When a normal near-interface Si-Si bond with H introduced at the site in model 3 of the SiO₂/Si(001) stack (Si side of interface 1, d = 1.6 Å) is calculated with r²SCAN (remark: one site in one model; the passivant doesn't stay bonded at the defect; the defect moves or rebonds away from this site; the same calculation in HSE06 missed its lab check), the Fermi energy relative to the Si VBM at which charge states +1 and 0 are equally stable is 0.06 eV.
When H interstitial near the Si₄O₅N₂–Si(001) interface (d = 5.5 Å into Si from interface 1, 2-fold Si coordination for q = +1, 1-fold for q = -1) is calculated with HISS (remark: one site in one model; a metastable level in HSE06; its depth differs with its charge; the same calculation in HSE06 missed its lab check), the Fermi energy relative to the Si VBM at which charge states 0 and -1 are equally stable is 1.08 eV.
We ran TASK on a near-interface Si vacancy in Si₃N₄/Si(001) (d = 2.5 Å into Si from interface 2, 4 bonded Si neighbours) (remark: one site in one model; includes a wider rearrangement of the stack; not converged with the cell's size; the same calculation in HSE06 missed its lab check) and found that its Fermi energy relative to the Si VBM at which charge states 0 and -1 are equally stable is 0.94 eV.
When a silicon dangling bond with three silicon back bonds near the interface of Hf₀.₅Zr₀.₅O₂ on SiO₂/Si(001) (0.7 Å inside the Si from interface 4, where its bottom (001) surface meets SiO₂) is calculated with HSE (remark: one site in one model; one charge is only metastable; this method failed its lab check), the Fermi energy relative to the Si VBM at which charge states +1 and 0 are equally stable is -0.08 eV, the separation of the Si conduction-band bottom from the +1/0 charge-state transition level, E_CBM − ε is 1.20 eV, the Et − Ev (+1/0), a-Hf₀.₅Zr₀.₅O₂ is 3.21 eV, the trap depth below the conduction band of amorphous Hf₀.₅Zr₀.₅O₂, +1/0 transition is 2.10 eV, the Et − Ev (+1/0), a-SiO₂ is 3.70 eV and the trap depth below the conduction band of amorphous SiO₂, +1/0 transition is 3.78 eV.
When an O vacancy near the interface of HfO₂ on SiO₂ on Si(001) (bottom Si(001)/a-SiO₂ interface #4, 0.9 Å into the a-SiO₂, site bonded to 2 Si) is calculated with TASK (remark: one site in one model; one charge is only metastable; not converged with the cell's size; the same calculation in HSE06 missed its lab check), the Fermi energy relative to the Si VBM at which charge states +2 and +1 are equally stable is -0.08 eV and the Fermi energy relative to the Si VBM at which charge states +2 and 0 are equally stable is -0.73 eV.
We ran HSE on V_O near the Si₂N₂O/Si(001) interface (2.8 Å deep in the a-Si₂N₂O layer measured from interface 2, bonded to 2 Si) (remark: one site in one model; a metastable level; this method missed its lab check) and found that its Fermi energy relative to the Si VBM at which charge states +2 and +1 are equally stable is 0.70 eV, its separation of the Si conduction-band bottom from the +2/+1 charge-state transition level, E_CBM − ε is 0.43 eV, its Et − Ev (+2/+1), a-Si₂N₂O is 2.38 eV and its trap depth below the conduction band of amorphous Si₂N₂O, +2/+1 transition is 2.63 eV.
We ran TASK on V_O near the Al₂O₃/Si(001) interface (4.3 Å into the amorphous Al₂O₃ film, measured from interface 1 (top (001) surface of Si in contact with Al₂O₃), site with 3-fold coordination to Al) (remark: one site in one model; one charge is only metastable; includes a wider rearrangement of the stack; not converged with the cell's size; an unsure charge correction; a lower structure may be missing; the same calculation in HSE06 missed its lab check) and found that its Fermi energy relative to the Si VBM at which charge states +2 and +1 are equally stable is 1.84 eV.
We ran TASK on an O vacancy near the interface of ZrO2/SiO2 on Si(001) (2.2 Å into the amorphous SiO2 from interface 1, the upper (001) face of Si against SiO2, at a site bonded to 2 Si) (remark: one site in one model; one charge is only metastable; not converged with the cell's size; the same calculation in HSE06 missed its lab check) and found that its Fermi energy relative to the Si VBM at which charge states +2 and +1 are equally stable is -1.34 eV, its Fermi energy relative to the Si VBM at which charge states +2 and 0 are equally stable is -1.01 eV and its Fermi energy relative to the Si VBM at which charge states +1 and 0 are equally stable is -0.68 eV.
We ran r²SCAN on a Si vacancy near the interface of HfO2 on Si(001) (3.1 Å into the Si from interface 1, the upper (001) face of Si against HfO2, at a site bonded to 4 Si) (remark: one site in one model; one charge is only metastable; the same calculation in HSE06 missed its lab check) and found that its Fermi energy relative to the Si VBM at which charge states -1 and -2 are equally stable is 0.78 eV.